## Co2PtCu (space group Pmmm)
LDA results
lowest zone-center optical phonon frequency (negative if imaginary): 114.8 cm-1